Simulation summary

When a Bi atom occupying a S lattice site (site 2 of 2) in trigonal Hf2TaS4Se2 (space group P-3m1, No. 164) (on 1 of 16 sublattice sites) is calculated with HSE06+D3(BJ) (remark: doubtful: it includes the strain energy of another functional's geometry), the substitutional energy is 3.72 eV.
When a neutral Ca-on-Au antisite in Ca2Pd3Au (space group R-3m) (24-atom cell) is calculated with r2SCAN meta-GGA, the average outward displacement of the defect's nearest neighbors is -0.001 Å and the maximum host-atom displacement is 0.147 Å.
When a (100)-oriented surface of tetragonal CaCu2GeS4 (space group I-42m, No. 121) (slab thickness = 11.6 Å) is calculated with HSE06 hybrid DFT, the calculated energy gap is 2.36 eV.
When a neutral Sc antisite on the As site in rhombohedral Sc2SnAs (space group R-3m, No. 166) (relative to the pure elements, supercell of 28 atoms) is calculated with BEEF-vdW, the formation enthalpy is 5.44 eV.